| compound | space group | method | real permittivity ε′ at 633 nm | absorptive part ε_2 of the complex permittivity for 633 nm light |
|---|---|---|---|---|
| HfPd2Ga2 | Pmmn | r2SCAN | 0.14 | 18 |
| VMnRuGa | P4mm | r2SCAN | 15 | 31 |
| BaRh2IrGa4 | R-3m | r2SCAN | 2.7 | 15 |
| Ca2Ir3CuSn4 | P-4m2 | r2SCAN | -6.8 | 9.3 |
| ZrRh3In2 | Cmmm | r2SCAN | 6.4 | 18 |
| V6RhIr | Pm-3 | r2SCAN | -9.7 | 42 |
| Ag3ZnGa6 | P-3m1 | r2SCAN | -32 | 25 |
| YNi2Pt3 | P6/mmm | r2SCAN | -9.8 | 20 |